{"formula": "adsorbed CH3CHC on N/Ti-terminated TiN(100)", "xc": "rev-vdW-DF2", "d_min(C–N), adsorbate C to surface N [angstrom]": 1.40, "d_min(C–Ti), adsorbate C to surface Ti [angstrom]": 2.11, "longest intra-adsorbate C-C bond length [angstrom]": 1.50, "C–H bond length in the adsorbate [angstrom]": 1.10}